[HISS + one-dimensional multiphonon theory with HSE06 coupling] wurtzite gallium nitride (P6_3mc), silicon substitutional on nitrogen, net spin 0 μB at charge +5 and 1 μB at charge +4 (remark: it has rearranged away from the named sites; one charge is never the lowest (negative U); the same atoms are lower as another defect; an unsure charge correction; the carrier changes its orbital on the way; the repulsion is overstated; such values missed their lab check badly, and real capture can be far faster): σp (direct multiphonon, 300 K, q = +4) = 1.2e-22 cm²
[r2SCAN+rVV10] adsorbate-free AlN(10-10), etch step CHF3(g) → CF2 (near the surface, with no covalent bond to it) + F (on 1 Al) + H (on 1 N) (CHF3 breaking its C-F bond), 0.93 nm² cell (remark: not checked against measurements): adsorption energy of the pre-reaction complex (negative if exothermic) = -0.82 eV, ΔE_rxn from isolated reactants to product = -1.30 eV
[PBEsol ΔSCF on HSE06 geometries] SiO2 on (001) silicon (model 2), O atom (bonded to 2 Si at 1.62 to 1.63 Å with an angle of 149°; 3.3 Å from the defect's centre; 0.6 Å into the amorphous SiO2 from the interface) at a Si dangling bond (backed by three Si, a centre of the Pb family) (charge 0; spin moment 1 μB; 1.1 Å into the Si from the interface) in a stack (remark: atoms' shifts narrowly missed their lab check; one small model of the interface; the mean of any spin-split line): O 1s binding energy shift relative to the average inside the defect-free amorphous SiO2 = -1.06 eV
[r2SCAN-D4//ωB97X-D3(BJ)] gas-phase dissociation IrCp(py) → Ir(py) + Cp, py: pyridine (remark: not checked against measurements): bond dissociation energy (BDE) at 0 K = 4.86 eV
[r2SCAN] Si dangling bond (backed by two Ge and one Si) with added F near the interface of HfO2/SiO2 on Si0.75Ge0.25(001) strained to Si, 0.6 Å into the Si0.75Ge0.25 from interface 4, the lower (001) face of Si0.75Ge0.25 against SiO2 (remark: one site in one model; the site was built around H, so may be tight; a lower structure may be missing; not checked against measurements): passivation reaction energy relative to F2 molecules, with the Fermi level at Si0.75Ge0.25 midgap (negative if exothermic) = -4.66 eV, passivation reaction energy (negative if exothermic) from HF, releasing 1/2 H2 (Fermi level at mid-gap of Si0.75Ge0.25) = -1.85 eV
[PBEsol] otherwise hydrogen-saturated 2×1 silicon (001) surface, band of the Si-Cl stretch of Cl bonded to Si (mixed with the motion of the slab's own bonds; one mode per cell) at the reacting site before the step Cl* + H* → HCl(g) (with one atom from each of two neighbouring top atoms that aren't dimerised (SiH-Cl and SiH-H); each site atom also has an outer H), 2.4 nm² cell (remark: not checked against measurements; rough, from few k-points): per-cell infrared absorption intensity summed over x and y in the surface plane = 8.0 km/mol
[optB88-vdW//rev-vdW-DF2] Al(CH3)3Cl_ads + RuCl(CO)3_ads → Ru(CH3)Cl(CO)3_ads + Al(CH3)2Cl_ads over Ru(0001) (remark: the same calculation in rev-vdW-DF2 missed its lab check; a bond is so stretched that an adsorbate may be little more than its pieces; close to its periodic image, so may depend on the cell's size; the barrier may be far too high, as the path may not begin at the reactant's lowest pose; the path may not begin at the reactant's pose; only an estimate, as no saddle converged): Ea relative to separately adsorbed reactants = 2.19 eV
[r2SCAN-D4//ωB97X-D3(BJ)] gas-phase dissociative electron attachment e⁻ + ZnMe2(NHMe2) → ZnMe(NHMe2) + CH3⁻ (remark: not checked against measurements): thermochemical threshold Eth(0 K) = 3.07 eV
[r2SCAN with HSE06 band edges] carbon (Fd-3m), palladium at a substitutional site (remark: such peaks were too low in GaN): emission maximum assuming radiative electron capture by a center of charge +1 = 2.51 eV
[r2SCAN+rVV10] t-HfO2 (space group P42/nmc) with 6.25% Sn on cation sites and 1.56% uncompensated V_O per O site, stress-free, one quasi-random Hf30Sn2O63 cell (remark: this method missed its lab check; the tetragonal cell is distorted, and is tetragonal only on average): mean static relative permittivity at constant strain = 35.9, minimum principal static dielectric constant (clamped, constant strain) = 18.9, middle principal static relative permittivity at fixed strain = 42.0, largest principal static relative permittivity ε^S = 46.8
[LAK ΔSCF on r2SCAN geometries] amorphous layers of HfO2 and SiO2 between TiN(001) contacts with 1.7 × 10¹⁴ cm⁻² of additional oxygen, Ti atom (bonded to 6 N at 1.89 to 2.28 Å; bonded to the added N; in the electrode's outer plane against the amorphous HfO2) at N on O's site (2.0 Å into the amorphous HfO2 from the electrode's outer plane) in a stack (remark: atoms' shifts narrowly missed their lab check; one small model of the interface): Ti 2p3/2 core-electron binding energy (CEBE) from the Fermi level, with one-line calibration to experiment = 455.65 eV, Ti 2p binding energy shift with respect to the average peak position within the electrode without the defect = 0.65 eV
[TASK] an O vacancy near the interface of amorphous HfO2 on amorphous SiO2, 0.3 Å into the amorphous HfO2 from interface 1 (remark: one site in one model; shallow levels aren't counted; a lower structure may be missing): stable defect charge at EF − EV = 0, with EV that of a-HfO2 = 2 e, charge state of lowest formation energy at the conduction band minimum of amorphous HfO2 = 0.00 e